r²SCAN predicts that CoK2O3 (space group Cmce) (species: H2O) has a negative of the reaction energy for H2O uptake of 1.07 eV per molecule and a H2O uptake by weight in the first reaction step of 6.5 %.

G0W0@r²SCAN (with r²SCAN's spin-orbit coupling added) predicts that F6I3Sb (space group C2) has a calculated smallest direct gap from G0W0 with spin-orbit coupling of 3.66 eV and a calculated G₀W₀+SOC gap difference E_g(direct) − E_g(fundamental) of 0.20 eV.